{"formula": "Hf₃GeSi₄O₁₆", "sg": "#1", "xc": "DFT-r2SCAN", "remark": "doubtful: the cell and its end members may not have kept one structure", "energy of mixing from HfSiO4 and GeSiO4 in the P21 structure [meV/atom]": -14.68}
{"formula": "HfGeSi₂O₈", "sg": "#4", "xc": "MACE-MPA-0 (machine-learned potential)", "remark": "doubtful: the cell and its end members may not have kept one structure", "energy of mixing from HfSiO4 and GeSiO4 in the P21 structure [meV/atom]": 1.141}